## amorphous In-Ga-Zn oxide (In:Ga:Zn = 2:3:1), O atom (bonded to 1 In and 2 Ga; 3.79 Å from the defect) at an O vacancy holding one H (charge -1; as H on metal; the missing O was bonded to 1 In and 2 Ga; nearest metals In at 1.8 Å, Ga at 1.8 Å, Ga at 2.4 Å, Zn at 2.8 Å and In at 2.9 Å)
r2SCAN results
remark: not checked against measurements; a learned potential made the glass; metals trap two of the electrons, and in HSE06 such forms are almost never as stable as charge +1; without the cell's charged background, about 0.2 eV higher per unit of positive charge; with the core hole its sign may differ
initial-state O 1s core-level shift (CLS) from the mean O binding energy in the defect-free film: 0.35 eV
defect-induced initial-state shift in the O 1s binding energy of the same atom: -0.10 eV